According to r2SCAN on HSE06 geometries, Ca on the In site (CaIn) in bixbyite diindium trioxide (charge +1, spin 1, on the In site with 6 O at a mean 2.18 Å, about Ci symmetry, nucleus: In with 6 O at 2.14 to 2.20 Å, 2.15 Å from the atom with the most spin, mean of 2 alike) (remark: a lower, rearranged state exists) has a quadrupolar coupling constant CQ of ¹¹⁵In of -76.2 MHz and a Voronoi atomic spin population ρ of -0.009 electrons.

At the PBEsol on HSE06 geometries level, N on O's site next to Zn on Ga's site in InGaZnO4 in P2/m (Ga and Zn ordered in rows, charge +3, spin 1/2, on the O site with 1 Ga and 3 In at a mean 2.15 Å, about C1 symmetry, nucleus: In with 5 O at 2.05 to 2.27 Å and 1 N at 2.28 Å, 2.28 Å from the atom with the most spin) shows a quadrupolar coupling constant CQ of ¹¹⁵In of 133 MHz and a Voronoi atomic spin population ρ of 0.013 electrons.